r2SCAN+rVV10 run on Cs3NaNp2Se6 [C2/m] finished: theoretical direct gap Eg^dir = 1.21 eV, theoretical electronic band gap Eg with SOC included = 1.02 eV
HSE06 hybrid DFT run on Li6US6 [R-3m] finished: theoretical direct gap Eg^dir = 2.15 eV, theoretical electronic band gap Eg with SOC included = 1.87 eV, theoretical lowest direct energy gap with spin–orbit effects = 1.87 eV
HSE06 hybrid DFT run on Ca2AgRuO6 [R3] finished: theoretical direct gap Eg^dir = 1.11 eV
HSE06 hybrid DFT run on Na₃FeRh₂O₆ [C2/m] finished: theoretical direct gap Eg^dir = 3.01 eV
HSE06 hybrid DFT run on Pb2InUS6 [R3] finished: theoretical direct gap Eg^dir = 2.04 eV
HSE06 hybrid DFT run on ScAsO₄·H₂O [P1̄] finished: theoretical direct gap Eg^dir = 6.55 eV, theoretical electronic band gap Eg with SOC included = 6.52 eV
HSE06 hybrid DFT run on MnScCl₆ [C2] finished: theoretical direct gap Eg^dir = 1.59 eV
HSE06 hybrid DFT run on C13H16O4 [P21] finished: theoretical direct gap Eg^dir = 5.60 eV, theoretical electronic band gap Eg with SOC included = 5.53 eV
HSE06 hybrid DFT run on orthorhombic GdCoO₃ finished: theoretical direct gap Eg^dir = 3.09 eV
HSE06 hybrid DFT run on Li2CaSiS4 [I-42m] finished: theoretical direct gap Eg^dir = 3.71 eV, theoretical electronic band gap Eg with SOC included = 3.70 eV
HSE06 hybrid DFT run on ZnIn₂CrCl₆ [Cm] finished: theoretical direct gap Eg^dir = 3.30 eV
HSE06 hybrid DFT run on ordered In₀.₅Al₀.₅S [C2/c] finished: theoretical direct gap Eg^dir = 1.17 eV, theoretical electronic band gap Eg with SOC included = 0.92 eV
HSE06 hybrid DFT run on C₁₂H₇FeNO₃S₃ [P2₁] finished: theoretical direct gap Eg^dir = 1.55 eV, theoretical electronic band gap Eg with SOC included = 1.49 eV
HSE06 hybrid DFT run on AgBSe₂ [P1̄] finished: theoretical direct gap Eg^dir = 1.67 eV, theoretical electronic band gap Eg with SOC included = 1.65 eV
HSE06 hybrid DFT run on Ca₄AsI₅ [C2/m] finished: theoretical direct gap Eg^dir = 2.77 eV, theoretical electronic band gap Eg with SOC included = 2.68 eV, theoretical lowest direct energy gap with spin–orbit effects = 2.73 eV
HSE06 hybrid DFT run on KZnBr₃·2H₂O [P2₁/c] finished: theoretical direct gap Eg^dir = 5.14 eV, theoretical electronic band gap Eg with SOC included = 4.99 eV, theoretical lowest direct energy gap with spin–orbit effects = 4.99 eV
HSE06 hybrid DFT run on Cs₄Re₆Se₁₃ [C2/c] finished: theoretical direct gap Eg^dir = 1.84 eV, theoretical electronic band gap Eg with SOC included = 1.79 eV, theoretical lowest direct energy gap with spin–orbit effects = 1.79 eV
HSE06 hybrid DFT run on Ba₂NpF₈ [C2/m] finished: theoretical direct gap Eg^dir = 3.99 eV
r2SCAN+rVV10 run on Pb₃Se₂At₂ [C2/m] finished: theoretical direct gap Eg^dir = 1.33 eV, theoretical electronic band gap Eg with SOC included = 0.59 eV, theoretical lowest direct energy gap with spin–orbit effects = 0.65 eV
HSE06 hybrid DFT run on Ca₂AgUS₅ [Cmc2₁] finished: theoretical direct gap Eg^dir = 1.84 eV
HSE06 hybrid DFT run on C16H14 [P21] finished: theoretical direct gap Eg^dir = 3.85 eV, theoretical electronic band gap Eg with SOC included = 3.85 eV
GW (G0W0@r2SCAN) run on Mg₂ZnO₃ [P3̄m1] finished: theoretical direct gap Eg^dir = 6.05 eV, QP renormalization factor Z_VBM = 0.79, quasiparticle weight at the conduction band minimum = 0.85, theoretical electronic band gap Eg with SOC included = 5.93 eV, theoretical lowest direct energy gap with spin–orbit effects = 6.05 eV
r2SCAN+rVV10 run on Na₃PrY₂Te₆ [C2/m] (remark: 4f levels left out) finished: theoretical direct gap Eg^dir = 2.00 eV, theoretical electronic band gap Eg with SOC included = 1.15 eV, theoretical lowest direct energy gap with spin–orbit effects = 1.88 eV
r2SCAN meta-GGA run on Ca₃HfZr₂N₆ [C2/m] finished: theoretical direct gap Eg^dir = 1.14 eV, theoretical electronic band gap Eg with SOC included = 0.81 eV